DFT results

Formula  Case  Method  Remark  Initial-state contribution to the O 1s binding energy shift from the average over O atoms in the defect-free film [eV]  ΔEB(O 1s, initial state) with respect to the same site in the defect-free cell [eV]
reduced-density amorphous InGaZnO4 (ρ = 5.53 g cm⁻³)  O atom (bonded to 1 In and 2 Zn; 3.78 Å from the defect) at interstitial H (charge +1; as a hydroxyl; nearest metals Zn at 2.5 Å, Zn at 2.5 Å, In at 2.8 Å, Zn at 3.4 Å and In at 3.5 Å)  DFT-r2SCAN  not checked against measurements; a learned potential made the glass; without the cell's charged background, about 0.2 eV higher per unit of positive charge; with the core hole its sign may differ  -0.16  0.23